{"formula": "H2 adsorbed on Ru(0001) precovered with 2.9 tmm per nm²", "case": "1.02 nm² cell, tmm: trimethylenemethane", "xc": "optB88-vdW//rev-vdW-DF2", "remark": "the same calculation in rev-vdW-DF2 missed its lab check on clean surfaces; an adsorbed state may be short-lived; it may split as it lands", "adsorption energy penalty vs. the clean surface (positive = weaker binding) [eV]": 0.24}
{"formula": "HI adsorbed on I-precovered Mo(110) with 6.2 I atoms per nm²", "case": "1.12 nm² cell", "xc": "optB88-vdW//rev-vdW-DF2", "remark": "the same calculation in rev-vdW-DF2 missed its lab check on clean surfaces; an adsorbed state may be short-lived", "adsorption energy penalty vs. the clean surface (positive = weaker binding) [eV]": 0.61}